r²SCAN predicts that Ti2V11 in R-3m has a formation energy per atom of 0.09 eV/atom.